First-principles data

At the HSE06 level, a Si dangling bond (backed by three N) with P in place of the Si near the interface of SiO2 on Si3N4 (model 2) (2.3 Å into the amorphous Si3N4 from interface 1) (remark: one site in one model; the defect moves or rebonds away from this site; its depth differs with its charge; this method missed its lab check) shows a (0/-2) charge transition level above the VBM of amorphous Si3N4 of 3.18 eV.